Calculations on cubic In$_{2}$NiPd (Fm$\bar{3}$m) with DFT-PBEsol yield a K$_{0}$ of 137 GPa.